| crystal | space group | case | theory | remark | result | experimental value |
|---|---|---|---|---|---|---|
| Sc2InAlN4 | Cmmm | - | HSE06 | doubtful: it includes the strain energy of another functional's geometry | enthalpy of formation -1.23 eV atom⁻¹ | - |
| Mo3WN4 | P-6m2, No. 187 | -1.6% [11-20] uniaxial strain | MGGAC | - | near-Fermi-level density of states (DOS, window half-width ≈ 0.2 eV) 0.499 states/eV per atom | - |
| HfIrAuSn | I-4m2, No. 119 | - | r2SCAN | - | enthalpy of formation -0.40 eV atom⁻¹ | - |
| TaNi | P21/m | - | r2SCAN | - | near-Fermi-level density of states (DOS, window half-width ≈ 0.2 eV) 0.976 states/eV per atom; average Fermi velocity 3.190 10⁵ m/s; Hill-averaged shear modulus GH 69.38 GPa; modulus of elasticity (Hill average) 188.6 GPa; ν_VRH 0.359; longitudinal sound velocity vl (polycrystalline) 4.729 km s⁻¹ | - |
| MoCo2 | Fd-3m, No. 227 | - | r2SCAN | - | net magnetization 1.36 μ_B/atom | - |
| Pd5Ni | P4/mmm | - | r2SCAN | - | c13 165.2 GPa; c33 229.2 GPa; c44 52.69 GPa; largest local spin magnetic moment μ_spin 1.095 μB; ν_VRH 0.374; longitudinal sound velocity vl (polycrystalline) 4.705 km s⁻¹ | - |
| ZnGaAlSO3 | P1, No. 1 | - | PBEsol+D3(BJ) | doubtful: it includes the strain energy of another functional's geometry | mixing enthalpy with respect to I-4 ZnGaAlS4 and I-4 ZnGaAlO4 11.93 meV atom⁻¹ | - |
| ScCuTe2 | R3m, No. 160 | - | PBEsol | - | enthalpy of formation -0.76 eV atom⁻¹ | - |
| CuAl | Pm-3m, No. 221 | +2.4% isotropic strain within the (001) plane | HISS | without LO-TO splitting | ω_max(Γ) 250 cm-1 | - |
| ZnAlSbS | R3m, No. 160 | - | r2SCAN | - | V/N 24.7 Å³/atom | - |
| Rb2KTeH | P4/mmm | - | PBEsol | - | static dielectric constant 12.9 | - |
| IrSnSe4 | C2/m, No. 12 | -1.6% isotropic strain within the (100) plane | rVV10 | - | near-Fermi-level density of states (DOS, window half-width ≈ 0.2 eV) 0.685 states/eV per atom; E(ε) − E(0) 5.378 meV atom⁻¹; average in-plane stress (tensile positive) -2.211 GPa | - |
| LaTaNbAu2 | I-4m2 | - | PBEsol | - | enthalpy of formation -0.13 eV atom⁻¹ | - |
| Rb2NaTcO4 | I-4, No. 82 | - | revPBE0 | - | V/N 19.4 Å³/atom | - |
| In3Al2P4Sb | Imm2, No. 44 | - | r2SCAN | - | V/N 25.2 Å³/atom | - |
| Ca3Cd2Sb4 | C2/m, No. 12 | - | HISS | - | V/N 29.2 Å³/atom | - |
| Hf3TeSe | Cmcm, No. 63 | - | SCAN+rVV10 | - | near-Fermi-level density of states (DOS, window half-width ≈ 0.4 eV) 0.427 states/eV per atom; mixing enthalpy with respect to I4/mmm Hf3Te2 and I4/mmm Hf3Se2 10.33 meV atom⁻¹ | - |
| SnHfO3 | R3m | started as R3c | PBEsol | - | calculated energy gap 2.66 eV | - |
| In4P3Sb | Pmm2, No. 25 | - | HSE06 | - | calculated lowest direct bandgap 0.591 eV; Hill-averaged shear modulus GH 31.83 GPa; modulus of elasticity (Hill average) 81.43 GPa; ν_VRH 0.279; empirical Vickers hardness estimate 4.806 GPa; longitudinal sound velocity vl (polycrystalline) 4.542 km s⁻¹ | - |
| Sn2PbSi | R3m | - | r²SCAN+rVV10 | - | near-Fermi-level density of states (DOS, window half-width ≈ 0.2 eV) 0.139 states/eV per atom | - |
| SrMg2Zn2Ga2 | R-3m, No. 166 | - | r2SCAN | - | electrical resistivity at 300 K 17.2 μΩ cm | - |
| L12 FePd3 | - | P = 10 GPa | r2SCAN | - | unit-cell edge length a 3.800 Å; density ρ 11.35 g/cm3; mean nearest-neighbour distance 2.687 Å; shortest center-to-vertex distance in the Pd coordination polyhedron 2.687 Å; longest Pd–X distance (X = first-shell neighbor) 2.687 Å; change in cell volume -4.628 % | FePd3 (AuCu3 type, Pm-3m): a = 3.853 Å (partially ordered, 9% Pd on Fe sites, X-ray powder diffraction) |
| SOCl2 | P21/m | at 4 GPa | rVV10 | without LO-TO splitting | ω_max(Γ) 1179 cm-1 | - |
| MoRhNi | P63/mmc, No. 194 | - | PET-OMat-S (machine-learned potential) | - | V/N 13.5 Å³/atom | - |